First-principles data

1. cristobalite-like GeSe<sub>2</sub> (I-42d, No. 122), Cu-for-Ge substitution: r2SCAN+rVV10 (remark: this charge state isn't settled) net atomic charge of Cu from Bader analysis, defect charge state 0 0.50 e, net atomic charge of Cu from Bader analysis, defect charge state -1 0.52 e